Compound & Space group & Case & Theory & Remark & Result \\
\hline
Ag1 Ga1 Sc1 & Immm & (100) face, slab thickness = 6.7 Å & HISS & - & density of states within about 0.2 eV of the Fermi level 0.645 states/eV per atom \\
Co3 Ge1 Hf2 & - & (10-10) slab, around 9 Å in thickness, indices relative to the ordered structure's axes & HSE06 & - & density of states within about 0.2 eV of the Fermi level 0.577 states/eV per atom \\
Rh3Sn4 & - & (100) film, about 12 Å thick, with Cu for the outermost Rh & r²SCAN & - & density of states within about 0.2 eV of the Fermi level 0.516 states/eV per atom \\
Au1 Bi1 & - & (10-10) slab, about 12 Å thick, with tin in place of the outermost bismuth & PBEsol & - & density of states within about 0.2 eV of the Fermi level 0.378 states/eV per atom \\
Ag1 Sn4 & P4/nbm & (101) face, slab thickness = 8.8 Å & PBEsol & doubtful & density of states within about 0.2 eV of the Fermi level 0.379 states/eV per atom \\
Pt4 Rh4 V1 & I4/mmm & (110) face, slab thickness = 5.8 Å & PBEsol & - & density of states within about 0.2 eV of the Fermi level 1.269 states/eV per atom \\
Sc4 Si1 Zn3 & R-3m & - & GAM & - & density of states within about 0.2 eV of the Fermi level 0.657 states/eV per atom \\
Cr1 N5 Nb4 & I4/m & - & r²SCAN & - & density of states within about 0.2 eV of the Fermi level 0.369 states/eV per atom; spin polarisation near the Fermi level 20.85 %; largest spin moment on one atom 2.544 μB \\
Hf4 Ir1 Ru3 & I4/mmm & (100) face, slab thickness = 6.8 Å & r²SCAN & - & density of states within about 0.2 eV of the Fermi level 0.593 states/eV per atom \\
Mo2AlC & R3m & (11-20) surface, 4.5 Å film & r²SCAN+SOC & - & density of states within about 0.2 eV of the Fermi level 0.662 states/eV per atom \\
Au2 Cu3 & R-3m & (0001) face, slab thickness = 7.1 Å & HSE12 & doubtful & density of states within about 0.2 eV of the Fermi level 0.143 states/eV per atom \\
La3RhIn3Sn2 & P-62m & (10-10) surface, 6.6 Å film & r²SCAN+SOC & - & density of states within about 0.2 eV of the Fermi level 0.639 states/eV per atom \\
C1 Ca1 N1 Ni1 & P4/nmm & (100) face, slab thickness = 10.3 Å & r²SCAN & - & density of states within about 0.2 eV of the Fermi level 0.419 states/eV per atom \\
Hf6FeNi & I4/mmm & (100) surface, 4.5 Å film & HSE06 & - & density of states within about 0.2 eV of the Fermi level 0.856 states/eV per atom \\
MnP-type NiSi & Pnma & - & PBEsol & - & density of states within about 0.2 eV of the Fermi level 0.265 states/eV per atom \\
Ag1 Cu8 & R-3 & (0001) face, slab thickness = 18.8 Å & PBEsol & - & density of states within about 0.2 eV of the Fermi level 0.319 states/eV per atom \\
Sm1 Tl1 & Pm-3m & (110) face, slab thickness = 8.2 Å & PBEsol & - & density of states within about 0.2 eV of the Fermi level 5.294 states/eV per atom; spin polarisation near the Fermi level 86.99 %; largest spin moment on one atom 5.781 μB \\
Pd1 Pt1 Si2 & P2_1/m & (010) face, slab thickness = 3.6 Å & r²SCAN+rVV10 & - & density of states within about 0.2 eV of the Fermi level 0.615 states/eV per atom \\
Ta5Sn & Cmmm & (010) surface, 6.8 Å film & PBEsol & - & density of states within about 0.2 eV of the Fermi level 1.518 states/eV per atom \\
Co3 Ni1 Pt3 & R3m & (11-20) face, slab thickness = 4.0 Å & PBEsol & - & density of states within about 0.2 eV of the Fermi level 1.377 states/eV per atom; spin polarisation near the Fermi level -62.99 %; largest spin moment on one atom 2.114 μB \\
Ti2Rh3 & I4/mmm & (001) surface, 14.9 Å film & LDA & - & density of states within about 0.2 eV of the Fermi level 0.677 states/eV per atom \\
Fe2 Si1 & P-62m & (10-10) face, slab thickness = 11.1 Å & PBEsol & - & density of states within about 0.2 eV of the Fermi level 0.869 states/eV per atom; spin polarisation near the Fermi level -46.97 %; largest spin moment on one atom 2.395 μB \\
Ni1 Pt3 & Pmmm & (110) face, slab thickness = 8.8 Å & r²SCAN+rVV10 & - & density of states within about 0.2 eV of the Fermi level 0.972 states/eV per atom; spin polarisation near the Fermi level -30.61 %; largest spin moment on one atom 1.161 μB \\
Al2 Au1 Zr1 & Cmcm & - & LDA & - & density of states within about 0.2 eV of the Fermi level 0.648 states/eV per atom \\